First-principles data

PBEsol+SOC predicts that Ti2VAu (P4/mmm) has a density of states within about 0.2 eV of the Fermi level of 1.116 states/eV per atom and a mean Fermi velocity of 2.857 10⁵ m/s.

PET-MAD-S 1.6 (machine-learned potential) predicts that AlIn5P6 (P31m) has a shear modulus (Hill average) of 32.87 GPa, a Young's modulus (Hill average) of 84.79 GPa, an elastic constant C11 of 114.2 GPa, an elastic constant C12 of 49.70 GPa, an elastic constant C13 of 35.27 GPa and an elastic constant C33 of 135.9 GPa.

MS-B86bl predicts that pentaerythritol (C$_{5}$H$_{12}$O$_{4}$) has a mean electron mass of 0.83 electron masses.

GGA-PBEsol gives BaScCuSe3 (Cmcm) a volume of 23.3 Å³ per atom.